DFT results

Task: estimate the HSE06 result for ZnRh2O4 spinel.
Answer: calculated band gap Eg 2.9 eV
Experiment gives ZnRh2O4 (Fd-3m) a band gap of 2.1 eV (normal spinel, approximate value, ligand-field gap).